Pr3Ni4Ga2 intermetallic [C2/m, monoclinic]; r2SCAN (remark: 4f moments left out); magnetic moment: 0.00 μB per atom
BaInF5 [P212121]; r2SCAN; magnetic moment: 0.00 μB per atom
Nb2SbO6F [Imma, orthorhombic]; r2SCAN+rVV10; magnetic moment: 0.00 μB per atom
Ti3Nb2B6 (titanium niobium boride) [Cmmm, orthorhombic]; r2SCAN; magnetic moment: 0.00 μB per atom
Co5Si3 [P63/mcm]; r2SCAN; magnetic moment: 0.59 μB per atom
Cu2Ta4O11 (copper tantalum oxide) [C2/c, monoclinic]; HSE06; magnetic moment: 0.00 μB per atom
LiBiO3 (lithium bismuth oxide) [Pccn, orthorhombic]; r2SCAN0; magnetic moment: 0.00 μB per atom
NaCuMnSe2 (sodium copper manganese selenide) [P3m1, trigonal]; r2SCAN+rVV10; magnetic moment: 0.00 μB per atom
Sc2PCl2 [P-3m1, trigonal]; r2SCAN; magnetic moment: 0.00 μB per atom
Y3Pt5Cu2 intermetallic [P4/mbm, tetragonal]; r2SCAN; magnetic moment: 0.00 μB per atom
ordered Hf0.5Ti0.5 [Cmcm, orthorhombic]; r2SCAN (remark: the magnetic order is undecided); magnetic moment: 0.09 μB per atom
CsNaTiO3 (cesium sodium titanium oxide) [Cmcm, orthorhombic]; r2SCAN; magnetic moment: 0.00 μB per atom
Nb8Rh intermetallic [R-3, rhombohedral]; r2SCAN; magnetic moment: 0.00 μB per atom
TiCuAl2 intermetallic [P4/mmm, tetragonal]; r2SCAN; magnetic moment: 0.00 μB per atom
Ca2MgO3 (calcium magnesium oxide) [P-3m1, trigonal]; PBE0; magnetic moment: 0.00 μB per atom
Zr4BN3 [Cmcm, orthorhombic]; r2SCAN+rVV10; magnetic moment: 0.00 μB per atom
MgInGaTe4 (magnesium indium gallium telluride) [I-4, tetragonal]; r2SCAN+rVV10; magnetic moment: 0.00 μB per atom
Ni3V2O8 [Cmce]; HSE06 (remark: the magnetic order is undecided); magnetic moment: 0.15 μB per atom
Al2GeTe [R-3m]; r2SCAN+rVV10; magnetic moment: 0.00 μB per atom
Cu16MgFe7Sn8Se32 [I-42m, tetragonal]; r2SCAN; magnetic moment: 0.00 μB per atom
K2SrNb5SbCl18 [P1, triclinic]; HSE06; magnetic moment: 0.00 μB per atom
PdBe3 [I4/mmm]; r2SCAN; magnetic moment: 0.00 μB per atom
beta-PtO2; r2SCAN+rVV10; magnetic moment: 0.00 μB per atom
AgMgGaTe3 (silver magnesium gallium telluride) [Cm, monoclinic]; r2SCAN; magnetic moment: 0.00 μB per atom
FeCo2 intermetallic [I4/mmm, tetragonal]; OFR2; magnetic moment: 2.06 μB per atom
ordered W0.5Mo0.5 [Fd-3m, cubic]; MS2; magnetic moment: 0.00 μB per atom
La4Ni3Ru intermetallic [Pmm2, orthorhombic]; r2SCAN; magnetic moment: 0.00 μB per atom
Ti3Zn3O (titanium zinc oxide) [Fd-3m, cubic]; r2SCAN; magnetic moment: 0.00 μB per atom
Cs2Ga3(As3O10)(AsO4)2 [C2/c, monoclinic]; r2SCAN+rVV10; magnetic moment: 0.00 μB per atom
CuPdAsSe2 [P2_1/c, monoclinic]; r2SCAN; magnetic moment: 0.00 μB per atom
InI2Br [P1, triclinic]; r2SCAN+rVV10; magnetic moment: 0.00 μB per atom
TiNb3C4 (titanium niobium carbide) [Cmmm, orthorhombic]; LDA; magnetic moment: 0.00 μB per atom